Simulation summary

CaMnAlF7 in P2/m by r2SCAN+U -> B_0 69 GPa